Simulation summary

## monoclinic AcO6Sr2U in P2_1/c
r2SCAN+U results
energy above hull: 21 meV/atom
density: 7.23 g/cm³